* Si32C16O48H32 model of organosilicate glass (SiCOH) in which one bridge in four is CH2, reaction Si-C + H2S → Si-SH + H-C of one molecule with one Si-C bond, product state for one representative 1.85 Å Si–C bond, attacked Si initially coordinated by 2 O and 2 C, leaving C by 2 H and 2 Si at 110°, 110° and 111° to that bond: r2SCAN+rVV10 (remark: the glass is a bond-switching model) interatomic distance from the attacked Si center to the leaving-group C 3.64 angstrom, distance of the molecule's sulfur atom from the attacked silicon atom 2.12 angstrom, S–H distance (S from the molecule, H the transferred atom) 2.58 angstrom, C···H distance (leaving atom to transferred atom) 1.08 angstrom
* amorphous carbon-doped silicon oxide (SiCOH) with a methyl/Si molar ratio of one third (represented by Si30C10O55H30), reaction Si-CH3 + HBr → Si-Br + CH4 of one molecule with one Si-CH3 bond, at one 1.84 Å bond picked for a low product, with the attacked Si bonded to 3 O and 1 C, and the leaving C to 3 H and 1 Si at angles of 111°, 111° and 111° to the bond, with the molecule beside it, before it reacts: r2SCAN+rVV10 (remark: the glass is a bond-switching model) interatomic distance from the attacked Si center to the leaving-group C 1.84 angstrom, distance of the molecule's bromine atom from the attacked silicon atom 7.19 angstrom, Br–H distance (Br from the molecule, H the transferred atom) 1.43 angstrom, C···H distance (leaving atom to transferred atom) 6.52 angstrom